Simulation summary

DFT (PBEsol) predicts that SiO2 (I-42d) (temperature: 600) has a lattice thermal conductivity along the most conductive direction at 600 K from the Boltzmann transport equation with PBEsol of 4.07 W/(m·K), an average lattice thermal conductivity of the isotopically pure crystal at 600 K (BTE, PBEsol) of 4.07 W/(m·K), a 4ph share of the total scattering rate of heat-carrying phonons in a PBEsol phonon BTE calculation at 600 K of 45.0 %, a mean free path at which the normalised cumulative κph reaches 0.5 at 600 K in PBEsol BTE calculations of 2.4 nm, a κL along a at 600 K (PBEsol, phonon BTE) of 4.07 W/(m·K) and a b-axis lattice thermal conductivity κ_lat at 600 K (PBEsol, phonon BTE) of 4.07 W/(m·K).